compound	space group	system	theory	remark	result
SrGa2B2O7	Cmcm	electrons	r2SCAN with spin–orbit coupling	-	thermoelectric power at 900 K and a carrier density of 1e+18 cm⁻³ -529 uV/K; thermoelectric power at 900 K and a carrier density of 1e+19 cm⁻³ -333 uV/K; thermoelectric power at 900 K and a carrier density of 1e+20 cm⁻³ -152 uV/K
post-perovskite MgGeO$_{3}$	Cmcm	free carriers (electrons)	r2SCAN with spin–orbit coupling	-	thermoelectric power at 900 K and a carrier density of 1e+18 cm⁻³ -490 uV/K; thermoelectric power at 900 K and a carrier density of 1e+19 cm⁻³ -295 uV/K; thermoelectric power at 900 K and a carrier density of 1e+20 cm⁻³ -123 uV/K
GeSe$_{2}$	Ibam	mobile holes (h⁺)	HSE06 with spin–orbit coupling	-	thermoelectric power at 900 K and a carrier density of 1e+18 cm⁻³ 728 uV/K; thermoelectric power at 900 K and a carrier density of 1e+19 cm⁻³ 530 uV/K; thermoelectric power at 900 K and a carrier density of 1e+20 cm⁻³ 339 uV/K; thermoelectric power at 900 K and a carrier density of 1e+21 cm⁻³ 171 uV/K
MgBeTe$_{2}$	Pmn2$_{1}$	free carriers (electrons)	r2SCAN with spin–orbit coupling	-	thermoelectric power at 900 K and a carrier density of 1e+18 cm⁻³ -584 uV/K; thermoelectric power at 900 K and a carrier density of 1e+19 cm⁻³ -389 uV/K; thermoelectric power at 900 K and a carrier density of 1e+20 cm⁻³ -213 uV/K; thermoelectric power at 900 K and a carrier density of 1e+21 cm⁻³ -85 uV/K
Aurivillius-phase La$_{2}$Bi$_{2}$Ti$_{3}$O$_{12}$	-	free carriers (electrons)	r2SCAN with spin–orbit coupling	-	thermoelectric power at 900 K and a carrier density of 1e+18 cm⁻³ -634 uV/K; thermoelectric power at 900 K and a carrier density of 1e+19 cm⁻³ -437 uV/K; thermoelectric power at 900 K and a carrier density of 1e+20 cm⁻³ -251 uV/K; thermoelectric power at 900 K and a carrier density of 1e+21 cm⁻³ -109 uV/K
marcasite-type FeSe$_{2}$	-	mobile holes (h⁺)	r2SCAN with spin–orbit coupling	The undoped crystal's own electrons and holes change the coefficient by 10 μV/K or more up to 10¹⁸ per cm³ at 600 K and up to 10¹⁹ at 900 K, and the second set's often at heavier doping and lower temperature too. Those values hang on the gap, and on giving electrons and holes the same relaxation time. r2SCAN usually makes a gap too narrow	thermoelectric power at 900 K and a carrier density of 1e+18 cm⁻³ 3 uV/K; thermoelectric power at 900 K and a carrier density of 1e+19 cm⁻³ 377 uV/K; thermoelectric power at 900 K and a carrier density of 1e+20 cm⁻³ 379 uV/K; thermoelectric power at 900 K and a carrier density of 1e+21 cm⁻³ 214 uV/K
C₃H₄AgN₃	Pna2₁	holes in the valence band	HSE06 with spin–orbit coupling	-	thermoelectric power at 900 K and a carrier density of 1e+18 cm⁻³ 799 uV/K; thermoelectric power at 900 K and a carrier density of 1e+19 cm⁻³ 600 uV/K; thermoelectric power at 900 K and a carrier density of 1e+20 cm⁻³ 402 uV/K; thermoelectric power at 900 K and a carrier density of 1e+21 cm⁻³ 202 uV/K
Li$_{4}$UO$_{5}$	I4/m	mobile holes (h⁺)	r2SCAN with spin–orbit coupling	-	thermoelectric power at 900 K and a carrier density of 1e+18 cm⁻³ 814 uV/K; thermoelectric power at 900 K and a carrier density of 1e+19 cm⁻³ 616 uV/K; thermoelectric power at 900 K and a carrier density of 1e+20 cm⁻³ 419 uV/K; thermoelectric power at 900 K and a carrier density of 1e+21 cm⁻³ 230 uV/K
LaTa3O9	Pnma	holes	HSE06 with spin–orbit coupling	-	thermoelectric power at 900 K and a carrier density of 1e+18 cm⁻³ 763 uV/K; thermoelectric power at 900 K and a carrier density of 1e+19 cm⁻³ 565 uV/K; thermoelectric power at 900 K and a carrier density of 1e+20 cm⁻³ 368 uV/K; thermoelectric power at 900 K and a carrier density of 1e+21 cm⁻³ 179 uV/K
Mg5Te4S	I-4m2	electrons	HSE06 with spin–orbit coupling	-	thermoelectric power at 900 K and a carrier density of 1e+18 cm⁻³ -466 uV/K; thermoelectric power at 900 K and a carrier density of 1e+19 cm⁻³ -272 uV/K; thermoelectric power at 900 K and a carrier density of 1e+20 cm⁻³ -116 uV/K
Sc$_{3}$InS$_{6}$	R3	mobile holes (h⁺)	HSE06 with spin–orbit coupling	-	thermoelectric power at 900 K and a carrier density of 1e+18 cm⁻³ 728 uV/K; thermoelectric power at 900 K and a carrier density of 1e+19 cm⁻³ 530 uV/K; thermoelectric power at 900 K and a carrier density of 1e+20 cm⁻³ 338 uV/K; thermoelectric power at 900 K and a carrier density of 1e+21 cm⁻³ 169 uV/K
NaEr(PO$_{4}$)F	C2/m	free carriers (electrons)	r2SCAN with spin–orbit coupling	-	thermoelectric power at 900 K and a carrier density of 1e+18 cm⁻³ -548 uV/K; thermoelectric power at 900 K and a carrier density of 1e+19 cm⁻³ -351 uV/K; thermoelectric power at 900 K and a carrier density of 1e+20 cm⁻³ -168 uV/K